Calculated properties

Crystal	Symmetry	System	Theory	Remark	Result
orthorhombic CoGe₂Lu	Cmcm, orthorhombic	r2SCAN cell and atomic positions, with b > c > a	r2SCAN + Boltzmann transport with a constant relaxation time	this method missed its lab check on Hall coefficients for a constant mean free path; so anisotropic that a polycrystal's value can lie far from the mean	initial slope dρ_H/dB of the ordinary Hall resistivity for B ∥ a at 295 K (negative if electron-like) 2.79 ×10⁻¹⁰ m³/C; ordinary Hall effect (OHE) coefficient in a weak b-axis magnetic field at 295 K (negative for electrons) 0.457 ×10⁻¹⁰ m³/C; 295 K low-field ordinary Hall coefficient (B along c, electrons negative, holes positive) 1.31 ×10⁻¹⁰ m³/C; ordinary R_H at 295 K (low-field limit, directional average, negative if electron-like) 1.52 ×10⁻¹⁰ m³/C
rhombohedral O₆Pb₂TiZr	R3m, rhombohedral	Cr_Zr defect	DD-RSH-CAM	a charge may not be stable; this method missed its lab check on levels	ZPL position for electron capture by a center of charge 0 3.87 eV; Franck–Condon shift for electron capture at charge 0 1.46 eV; avg. phonon energy (e⁻ capture at q = 0) 78 meV; classical barrier for nonradiative electron capture in the 0 charge state 0.99 eV; luminescence band maximum for radiative capture of an electron by the defect with charge 0 2.40 eV; 300 K emission peak width (FWHM) for capture of a CBM electron by the 0 charge state 0.84 eV
F-terminated amorphous Al₂O₃ (7.2 F nm⁻²)	-	C atom (bonded to 3 H and Ga, and to Al of the surface) of intact adsorbed GaMe3, surface concentration Γ = 0.90 nm⁻²	r2SCAN ΔSCF on r2SCAN+rVV10 geometries	not checked against measurements; one small patch, and a learned potential made the glass; the surface is metastable, as it has a lower form; at best metastable, as a reacted form is lower; a bond of the surface opens	ΔBE(C 1s) vs. C bonded to 3 H and Ga in GaMe3(g) 1.13 eV; initial-state part of the C 1s shift (relative to C bonded to 3 H and Ga in gaseous GaMe3) 2.01 eV; final-state (screening) part of the C 1s shift (relative to C bonded to 3 H and Ga in gaseous GaMe3) -0.88 eV
the gas-phase ion-pair formation e⁻ + Al(iBu) → Al⁺ + iBu⁻ + e⁻	-	-	ωB97M-V//ωB97X-D3(BJ)	not checked against measurements	thermochemical threshold at 0 K 8.46 eV
amorphous Ta₂O₅ film surface with an areal OH density of 4.7/nm²	-	reaction BuPO3H2 → PC4H10O3* + H* (BuPO3H2 = butylphosphonic acid), A = 1.27 nm² per cell	optB88-vdW//r2SCAN+rVV10	not checked against measurements; one patch of a glass that a learned potential made; the slab has a lower form	ΔE_r for forming the adsorbed products from the non-interacting reactants, with the surface annealed -2.60 eV
amorphous In-Zn-O with In:Zn = 1:3	-	Zn atom (bonded to 4 O; 2.64 Å from the defect) at interstitial H (charge -1; as a hydroxyl; nearest metals Zn at 2.2 Å, Zn at 2.3 Å, Zn at 2.4 Å, Zn at 2.6 Å and In at 2.8 Å)	r²SCAN	such values missed their lab check; a learned potential made the glass; it may ionize in a larger cell; metals trap two of the electrons, and in HSE06 such forms are almost never as stable as charge +1	C_Q(⁶⁷Zn) 40.0 MHz; electric field gradient asymmetry parameter 0.14
isolated neutral He–Ba diatomic system	-	He → Ba (at rest), vs. E_lab, classical scattering on the repulsive part of V(r), lowest state found	scalar-relativistic r2SCAN	not checked against measurements	S_n(E = 103 eV) 11.5 eV Å²; S_n(E = 309 eV) 17.1 eV Å²; S_n(E = 1029 eV) 22.3 eV Å²; S_n(E = 3087 eV) 25.0 eV Å²
a-SiO₂ (1.4 free OH nm⁻²)	-	etch step (*O)2SiF2 + H2O(g) → (*O)SiF2(OH) + *OH (H2O breaking the Si-O back bond; once the site has reacted with 1 HF), at the Si atom initially bonded to two F (1.58, 1.58 Å) and two O (1.59, 1.60 Å), 1.60 Å bond cleaved, 1.45 nm² surface cell	r2SCAN+rVV10	one patch of a glass that a learned potential made; one site of one small amorphous model; the surface is metastable, as it has a lower form	slab valence band maximum (VBM) including surface states, relative to vacuum, before reaction -8.13 eV; slab LUMO energy vs. vacuum before the reaction step -2.26 eV; change in surface-normal dipole per cell at the TS vs. the pre-reaction surface (outward positive) 0.17 e Å
cubic Cu	Fm-3m, cubic	pure shear stress on the (001) plane in the [110] direction	r²SCAN	not checked against measurements; approximate; only a few wavevectors were tested	elastic-instability-limited theoretical strength (true stress) 9.27 GPa; γ_eng at first instability 14.0 %
Si	-	Al_Si-Pt_Si pair, charge 0, spin 1/2, about C1 symmetry, nucleus: Si with 3 Si at 2.34 to 2.36 Å and 1 Pt at 2.35 Å, with the most spin	PBEsol on HSE06 geometries	the isotropic part lacks core polarization	isotropic hyperfine interaction with the ²⁹Si nucleus -40.8 MHz; anisotropic ²⁹Si hyperfine constant b (A∥ = a + 2b) -19.4 MHz
an isolated pair of neutral Y and Cd atoms	-	lowest electronic state found	scalar-relativistic r2SCAN	-	gap from the lowest to the next electron configuration found with the atoms 0.3 Å apart 0.09 eV; gap from the lowest to the next electron configuration found with the atoms 0.35 Å apart 0.78 eV; gap from the lowest to the next electron configuration found with the atoms 0.4 Å apart 0.16 eV; gap from the lowest to the next electron configuration found with the atoms 0.45 Å apart 0.06 eV; gap from the lowest to the next electron configuration found with the atoms 0.5 Å apart 0.83 eV; gap from the lowest to the next electron configuration found with the atoms 0.6 Å apart 0.29 eV
freestanding (111)-oriented HfO₂ thin film 3 cation layers thick, cut from the ferroelectric orthorhombic Pca2_1 phase	-	polar axis [001], H₂O-covered surfaces (4 H₂O/45 Å² each)	r2SCAN on r2SCAN+rVV10 geometries	not checked against measurements; includes the effect of the field from its faces' net charge	slab energy in excess of the bulk crystal and free H₂O at 0 K, divided by the total area of both surfaces -0.268 J/m²; energy with respect to the bulk monoclinic (P21/c) phase and isolated H₂O at 0 K -63.6 meV per cation